{"formula": "Ag4ScY3", "sg": "P4/mmm", "xc": "r2SCAN", "optical absorption per unit volume of a small spherical particle in water between 400 and 700 nm [μm²/μm³]": 32, "optical absorption per unit volume of a small spherical particle in water between 700 and 1350 nm [μm²/μm³]": 7.9}
{"formula": "GaNi4Ta", "sg": "C2/m", "xc": "r2SCAN", "optical absorption per unit volume of a small spherical particle in water between 400 and 700 nm [μm²/μm³]": 11, "optical absorption per unit volume of a small spherical particle in water between 700 and 1350 nm [μm²/μm³]": 5.5}
{"formula": "SrLa3Mg4", "sg": "Pmmm", "xc": "r2SCAN", "optical absorption per unit volume of a small spherical particle in water between 400 and 700 nm [μm²/μm³]": 24, "optical absorption per unit volume of a small spherical particle in water between 700 and 1350 nm [μm²/μm³]": 5.9}
{"formula": "Se8TaTi3", "sg": "R-3m", "xc": "r2SCAN+rVV10", "optical absorption per unit volume of a small spherical particle in water between 400 and 700 nm [μm²/μm³]": 17, "optical absorption per unit volume of a small spherical particle in water between 700 and 1350 nm [μm²/μm³]": 5.3}
{"formula": "AuIn4Ni", "sg": "P4/mmm", "xc": "r2SCAN", "optical absorption per unit volume of a small spherical particle in water between 400 and 700 nm [μm²/μm³]": 11, "optical absorption per unit volume of a small spherical particle in water between 700 and 1350 nm [μm²/μm³]": 5.4}
{"formula": "AlSn2Y2", "sg": "Immm", "xc": "r2SCAN", "optical absorption per unit volume of a small spherical particle in water between 400 and 700 nm [μm²/μm³]": 14, "optical absorption per unit volume of a small spherical particle in water between 700 and 1350 nm [μm²/μm³]": 5.1}
{"formula": "Co8N", "sg": "Fm-3m", "xc": "r2SCAN", "optical absorption per unit volume of a small spherical particle in water between 400 and 700 nm [μm²/μm³]": 13, "optical absorption per unit volume of a small spherical particle in water between 700 and 1350 nm [μm²/μm³]": 4.3}
{"formula": "MoRu4V5", "sg": "P4/mmm", "xc": "r2SCAN", "optical absorption per unit volume of a small spherical particle in water between 400 and 700 nm [μm²/μm³]": 7.4, "optical absorption per unit volume of a small spherical particle in water between 700 and 1350 nm [μm²/μm³]": 3.5}
{"formula": "C2Ga2MoNb3", "sg": "P3m1", "xc": "r2SCAN", "optical absorption per unit volume of a small spherical particle in water between 400 and 700 nm [μm²/μm³]": 11, "optical absorption per unit volume of a small spherical particle in water between 700 and 1350 nm [μm²/μm³]": 5.5}
{"formula": "Sc5MgIr6", "sg": "Immm", "xc": "r2SCAN", "optical absorption per unit volume of a small spherical particle in water between 400 and 700 nm [μm²/μm³]": 23, "optical absorption per unit volume of a small spherical particle in water between 700 and 1350 nm [μm²/μm³]": 3.9}
{"formula": "LiPdPt6", "sg": "Fm-3m", "xc": "r2SCAN", "optical absorption per unit volume of a small spherical particle in water between 400 and 700 nm [μm²/μm³]": 13, "optical absorption per unit volume of a small spherical particle in water between 700 and 1350 nm [μm²/μm³]": 2.1}
{"formula": "SrPt2Cd4", "sg": "P42/mnm", "xc": "r2SCAN", "optical absorption per unit volume of a small spherical particle in water between 400 and 700 nm [μm²/μm³]": 21, "optical absorption per unit volume of a small spherical particle in water between 700 and 1350 nm [μm²/μm³]": 5.6}
{"formula": "MgZn5", "sg": "P6/mmm", "xc": "r2SCAN", "optical absorption per unit volume of a small spherical particle in water between 400 and 700 nm [μm²/μm³]": 8.5, "optical absorption per unit volume of a small spherical particle in water between 700 and 1350 nm [μm²/μm³]": 2.6}
{"formula": "PrO", "sg": "Fm-3m", "xc": "r2SCAN", "optical absorption per unit volume of a small spherical particle in water between 400 and 700 nm [μm²/μm³]": 85, "optical absorption per unit volume of a small spherical particle in water between 700 and 1350 nm [μm²/μm³]": 1.6}
{"formula": "MnRh2W", "sg": "P4/mmm", "xc": "r2SCAN", "optical absorption per unit volume of a small spherical particle in water between 400 and 700 nm [μm²/μm³]": 7.5, "optical absorption per unit volume of a small spherical particle in water between 700 and 1350 nm [μm²/μm³]": 3.6}
{"formula": "GaS3Y4", "sg": "I4/mmm", "xc": "r2SCAN", "optical absorption per unit volume of a small spherical particle in water between 400 and 700 nm [μm²/μm³]": 24, "optical absorption per unit volume of a small spherical particle in water between 700 and 1350 nm [μm²/μm³]": 8.5}